r2SCAN+rVV10 predicts that Nd6ErTe8 in Fm-3m, no. 225 (remark: 4f moments left out) has a net magnetization of 0.00 μB/atom.
r2SCAN meta-GGA gives CaLa4N4 in I4/m, no. 87 (remark: the magnetic order is undecided) a net magnetization of 0.11 μB/atom.
r2SCAN meta-GGA gives Y4GaS3 in I4/mmm, no. 139 a net magnetization of 0.00 μB/atom.
r2SCAN+D4 predicts that GeSb4S4 in P-3m1, no. 164 has a net magnetization of 0.00 μB/atom.
r2SCAN meta-GGA predicts that Ca2Fe2N3 in C2/m, no. 12 has a net magnetization of 0.00 μB/atom.
r2SCANh gives Ag2HgSiSe2S2 in C2, no. 5 a net magnetization of 0.00 μB/atom.
r2SCAN meta-GGA gives NbSiSb in P4/nmm, no. 129 a net magnetization of 0.00 μB/atom.
r2SCAN meta-GGA gives Sr2Cd6In in Cmcm a net magnetization of 0.00 μB/atom.
r2SCAN meta-GGA predicts that CaFeTeO6 in P312, no. 149 has a net magnetization of 0.22 μB/atom.
r2SCAN meta-GGA gives Sc5MgGa3 in P6_3/mcm, no. 193 (remark: the magnetic order is undecided) a net magnetization of 0.16 μB/atom.
r2SCAN+rVV10 predicts that Li2(OH)I in Pnma, no. 62 has a net magnetization of 0.00 μB/atom.
r2SCAN meta-GGA predicts that Y3MnO7 in C222_1, no. 20 has a net magnetization of 0.00 μB/atom.
r2SCAN+rVV10 gives layered perovskite Ca3Ti2O7 a net magnetization of 0.00 μB/atom.
r2SCAN meta-GGA gives Al6WO12 in R-3, no. 148 a net magnetization of 0.00 μB/atom.
PBE0 gives inverse perovskite Sr3GeO in Pnma, no. 62 a net magnetization of 0.00 μB/atom.
r2SCAN meta-GGA gives RbAlTi3O8 in Cm, no. 8 a net magnetization of 0.00 μB/atom.
r2SCAN meta-GGA gives YBi(AsO4)2 in I-4m2, no. 119 a net magnetization of 0.00 μB/atom.
r2SCAN meta-GGA gives SrMgBi2 in I4/mmm, no. 139 a net magnetization of 0.00 μB/atom.
r2SCAN meta-GGA predicts that BaLaF5 in P2_1/c, no. 14 has a net magnetization of 0.00 μB/atom.
r2SCAN meta-GGA gives LiFeSiO4 in Pna2_1, no. 33 a net magnetization of 0.00 μB/atom.
r2SCAN meta-GGA predicts that ThMn4Al8 in I4/mmm, no. 139 has a net magnetization of 0.00 μB/atom.
DFT (PBEsol) gives Ta2Ni3Si Laves phase a net magnetization of 0.00 μB/atom.
r2SCAN+rVV10 predicts that CeS2Br2 in C2/m, no. 12 has a net magnetization of 0.00 μB/atom.
r2SCAN+rVV10 predicts that TlCaPO4·6H2O in Pmn2_1, no. 31 has a net magnetization of 0.00 μB/atom.